Q: What does TM give for Bi4Sb2Se9 (P-1) (remark: doubtful: it includes the strain energy of another functional's geometry)?
A: The Bi$_{2}$Se$_{3}$–Sb$_{2}$Se$_{3}$ mixing energy (R-3m endmembers as reference) is -1.784 meV/atom.

Task: estimate the r²SCAN+D3(BJ) result for the (100) surface of Cs2MoOCl5 (I4mm) (14.3 Å film).
Answer: ionization potential (IP) 5.88 eV